DFT results

Task: estimate the r²SCAN result for orthorhombic GaRhRuY2 (space group Imm2).
Answer: enthalpy of formation -0.7 eV per atom

Task: estimate the r2SCAN+rVV10 result for orthorhombic ordered K0.5Li0.5I (space group Cmcm).
Answer: enthalpy of formation -1.5 eV per atom

Q: What does r2SCAN+U give for monoclinic Cl2F2FeRb2 (space group C2/m)?
A: The enthalpy of formation is -2.3 eV per atom.

As measured, S (monoclinic, P21/c) has a formation enthalpy of 0.3 kJ/mol (298 K, calorimetry).
Task: estimate the r2SCAN+rVV10 result for trigonal S (sulfur) (space group P3_121).
Answer: enthalpy of formation 0.0 eV per atom

Task: estimate the r2SCAN+U result for cubic perovskite strontium nickelate.
Answer: enthalpy of formation -1.7 eV per atom

Task: estimate the r2SCAN+rVV10 result for monoclinic AgCl6Rh (space group C2/m).
Answer: enthalpy of formation -0.6 eV per atom

Task: estimate the r2SCAN+U result for rhombohedral F6NiTi (space group R-3).
Answer: enthalpy of formation -3.1 eV per atom

Task: estimate the r²SCAN result for La2Zn3Ga4Sn (space group P-4m2).
Answer: enthalpy of formation -0.5 eV per atom

Q: What does r²SCAN give for cubic AuMn3N (space group Pm-3m)?
A: The enthalpy of formation is -0.5 eV per atom.

Q: What does r2SCAN+rVV10 give for ZnCl2·3H2O (space group P-1)?
A: The enthalpy of formation is -1.2 eV per atom.

Task: estimate the r²SCAN result for Ca2Ag2Al (space group Immm).
Answer: enthalpy of formation -0.3 eV per atom

Task: estimate the r²SCAN result for V6MnRh (space group Amm2).
Answer: enthalpy of formation -0.2 eV per atom